Q: What does r2SCAN+rVV10 give for a shorted capacitor of polar (Pca21) Hf0.5Zr0.5O2 (001) between Mo(110) electrodes (10 cation planes thick, ordered alloy, bcc Mo strained to fit the film, abrupt single-domain model, polarization counted from cubic fluorite) (remark: not checked against measurements)?
A: The E$_{z}$ in the film (+z along the out-of-plane polarization) is -0.9 MV/cm.